Calculated properties

Ru2AlSi [P4/mmm, tetragonal] / r2SCAN (remark: doubtful: it includes the strain energy of another functional's geometry) / energy of mixing from RuAl and RuSi in the Pm-3m structure -73.11 meV/atom
Ru4AlSi3 [Im-3m] / PET-OMAD-S (machine-learned potential) (remark: doubtful: the cell and its end members may not have kept one structure) / energy of mixing from RuAl and RuSi in the Pm-3m structure -54.34 meV/atom